Computed values

According to DFT-PBEsol, ZrCu2In (Fm-3m) (remark: without LO-TO splitting) has a highest-frequency Γ mode without LO–TO splitting of 193 cm-1.
According to MACE-MPA-0 (machine-learned potential), Y3GaN (Pm-3m) (remark: without LO-TO splitting) has a highest-frequency Γ mode without LO–TO splitting of 339 cm-1.
According to DFT-PBEsol, alpha-SnS (Pnma) (remark: doubtful: it relaxed to a cell whose proportions differ from the given one's by over 8%; without LO-TO splitting) has a highest-frequency Γ mode without LO–TO splitting of 275 cm-1.
According to DFT-PBEsol, Zn2Ga2O5 (R3m) (remark: without LO-TO splitting) has a highest-frequency Γ mode without LO–TO splitting of 669 cm-1.
According to DFT-r2SCAN, D03 Fe3Ga (Fm-3m) (at 6 GPa) (remark: without LO-TO splitting) has a highest-frequency Γ mode without LO–TO splitting of 305 cm-1.
At the r2SCAN+rVV10 level, SnTe (R-3m) (+1.5% biaxial strain in the (0001) plane) (remark: without LO-TO splitting) shows a highest-frequency Γ mode without LO–TO splitting of 165 cm-1.
At the DFT-PBEsol level, MgSnTe2 (R-3m) (remark: without LO-TO splitting) shows a highest-frequency Γ mode without LO–TO splitting of 246 cm-1.
At the HSEsol level, YAu2Ge2 (I4/mmm) (at 6 GPa) (remark: without LO-TO splitting) shows a highest-frequency Γ mode without LO–TO splitting of 327 cm-1.